Calculated properties

r2SCAN+rVV10//rev-vdW-DF2 predicts that Ru(dmbd)(CO)3* → Ru(CH3C(CH2)C(CH2)CH2)(CO)3* + H* on Ru(10-15) with 5.9 NH nm⁻² preadsorbed (1.69 nm² cell, dmbd: 2,3-dimethylbutadiene) (remark: the same calculation in rev-vdW-DF2 missed its lab check on clean surfaces' barriers; the barrier may be far too high, as the path may not begin at the reactant's lowest pose; the layer rearranges into a higher form than its reference, and a lower one may exist; the search may have missed a lower arrangement of the layer; further bonds break past the saddle) has a transition-state energy relative to the gas-phase reactant of -3.24 eV. B3LYP-D4/C-PCM predicts that the first intermediate in the aqueous cleavage of the Si-N bond of Si(NH2)3-NH2 (a cluster model of silicon nitride) by acid hydrolysis with H3O⁺ (4 further explicit waters, etchant at 1 mol/L, associative path; at this point: adduct) (remark: a structure keeps a stray imaginary mode) has a Si-N bond distance (bond to the leaving group) of 1.717 angstrom, a new Si–O bond length of 1.890 angstrom and an angle between the newly formed bond and the leaving-group bond of 90 deg. r2SCAN+rVV10 gives the reaction Si-Si + CH3OH → Si-OCH3 + H-Si of one molecule with one Si-Si bond in hydrogenated amorphous silicon, with 10% H (modelled as H12Si108) (at one 2.47 Å bond picked for a low transition state, with the attacked Si bonded to 4 Si, and the leaving Si to 4 Si at angles of 102°, 104° and 135° to the bond) (remark: barely checked against measurements; a learned potential made the glass; other bonds change too; probably about 0.2 eV too low, to judge by coupled cluster on molecules; the highest of 3 saddles; includes the molecule's move from another atom, where it may react more easily) a barrier height from the molecule's lowest-energy configuration adjacent to the bond of 0.96 eV. r2SCAN gives calcium diffusion by exchange with a vacancy in RuTi (Pm-3m) (Ca substituting for Ru together with an Ru vacancy as the initial state, whose lowest-energy solute-vacancy complex places Ca on an Ti site) (remark: not checked against measurements; a structure wasn't relaxed in its final electronic state; an upper bound; activation energies built on it missed their lab check) a migration energy for three-dimensional diffusion of 4.31 eV and a maximum saddle-point energy of the dopant-moving jumps, with the lowest dopant–vacancy pair as zero of 1.18 eV. HSE06 (relaxed in HSE06) + transition-state theory with r2SCAN prefactors predicts that a H2_i molecule in a-In-Ga-Zn-O at an In:Ga:Zn atomic ratio of 3:1:1 (mean of void-adjacent sites) (remark: a learned potential made the glass; not checked against measurements) has a log10 rate of the lowest-barrier H2 diffusion hop, in s⁻¹, charge state 0, T = 100 °C of -1.9, a log10 rate of the lowest-barrier H2 diffusion hop, in s⁻¹, charge state 0, T = 250 °C of 2.1 and a log10 rate of the lowest-barrier H2 diffusion hop, in s⁻¹, charge state 0, T = 400 °C of 4.4. HSE06 (relaxed in HSE06) predicts that an O vacancy holding one H in amorphous In-Hf oxide (In:Hf = 5:1) (averaged over sites) (remark: a learned potential made the glass; not checked against measurements) has a vacancy-filling energy per H relative to H2 gas, with charge 0 empty and +1 filled and the Fermi energy at the conduction-band minimum (negative if favorable) of -0.21 eV. r2SCAN+rVV10 gives initially bare 4H-SiC(11-20), after adsorbing 0.9 S per nm² (1.07 nm² cell) (remark: this method missed its lab check on level shifts) a vacuum-level shift ΔE_vac from the unmodified surface, with the slab-interior potential as reference of 0.05 eV. rev-vdW-DF2 on r2SCAN+rVV10 geometries gives the reaction Si-O + NH3 → Si-NH2 + H-O of one molecule with one Si-O bond in amorphous phase of Zn2SiO4 (at one typical 1.63 Å bond of the attacked SiO4 unit, leaving O shared by 1 Si and 2 Zn, its other bonds at 124° and 129° to this one) (remark: barely checked against measurements; a learned potential made the glass; other bonds change too; probably about 0.2 eV too low, to judge by coupled cluster on molecules; the search is unsure in glasses with a metal; the attacked bond doesn't fully break; counted from a lower form of the glass) a reaction barrier measured from the free molecule and the empty glass of 1.73 eV. rev-vdW-DF2 predicts that the reaction CH3OH* → CH2OH* + H* on Rh(111) precovered with 11.9 F per nm² (1.01 nm² cell) (remark: this method missed its lab check on clean surfaces' barriers; includes a transfer of charge that depends on the cell, and is probably overstated; the barrier may be too high, as the path starts above the reactants' lowest state; only an estimate, as no saddle converged) has an E_a of the reverse step, with the products adsorbed apart as the reference of 1.16 eV. r2SCAN gives an O atom (bonded to 1 In and 3 Zn; 2.51 Å from the defect) at an O vacancy with one H 2.5 Å away (charge -1; as H on metal; the missing O was bonded to 2 In and 2 Zn; the metals nearest to the vacant site are In at 1.6 Å, In at 1.9 Å, In at 2.5 Å, Zn at 2.5 Å and Zn at 2.8 Å) in amorphous InGaZnO_x (In/Ga/Zn molar ratio 5/1/6) (remark: not checked against measurements; a learned potential made the glass; it may ionize in a larger cell; metals trap two of the electrons, and in HSE06 such forms are almost never as stable as charge +1; includes a lasting rearrangement of the glass; without the cell's charged background, about 0.2 eV higher per unit of positive charge; with the core hole its sign may differ) an initial-state chemical shift of the O 1s binding energy from its mean in the defect-free film of -0.29 eV and an initial-state O 1s core-level binding energy shift relative to the same atom in the defect-free structure of -0.02 eV. r2SCAN with semicore states gives an O atom (bonded to 4 Zn at 1.93 to 2.05 Å) in non-crystalline In-Zn oxide of metal composition In:Zn = 1:5 (undefected host, quenched structure no. 6) (remark: such values missed their lab check; a learned potential made the glass) a ¹⁷O quadrupole coupling constant (C_Q) of 2.46 MHz. LAK on r2SCAN geometries gives an O atom (bonded to 2 In and 2 Ga; 2.73 Å from the defect) at an O vacancy with two H 2.2 and 4.7 Å away (charge +2; as one H on metal and a hydroxyl; the missing O was bonded to 2 In, 1 Ga and 1 Zn; the metals nearest to the vacant site are Zn at 2.0 Å, Ga at 2.1 Å, In at 2.5 Å, In at 2.9 Å and Ga at 3.2 Å) in amorphous In-Ga-Zn oxide (In:Ga:Zn = 1:2:1) (remark: such values missed their lab check; a learned potential made the glass) a ¹⁷O quadrupole coupling constant (C_Q) of -2.37 MHz.